Computed values

ZrTiSi2 (Pmc21), (010) surface, 5.1 Å film / DFT (LDA) (remark: doubtful: it includes the strain energy of another functional's geometry) / E_surf 2.71 J m⁻²
hexagonal Mg3Sn(0001) surface (No. 194), 10.4 Å thick layer / DFT-PBEsol / E_surf 0.54 J m⁻²